{"formula": "orthorhombic ScY3O6", "sg": "Cmc21, No. 36", "case": "Va_Sc⁰, simulation box of 40 atoms", "xc": "DFT-r2SCAN", "average outward relaxation of the first-neighbor shell around the defect [Å]": 0.193, "max. displacement of host atoms [Å]": 0.489}
{"formula": "tetragonal Cu2CoZr", "sg": "I4/mmm, No. 139", "case": "(100) facet, 3.6 Å slab", "xc": "DFT (LDA)", "density of states N(E) averaged over approximately E_F ± 0.2 eV [states/eV per atom]": 0.974}
{"formula": "cubic thallous chloride", "sg": "Fm-3m, No. 225", "case": "(001) facet, 19.0 Å slab", "xc": "DFT-PBEsol", "E_vac − E_CBM [eV]": 2.8}
{"formula": "tetragonal AuKC2", "sg": "P4/mmm, No. 123", "case": "(110) facet, 14.9 Å slab", "xc": "TPSS", "remark": "doubtful: it includes the strain energy of another functional's geometry", "γ_surf [J/m^2]": 0.1}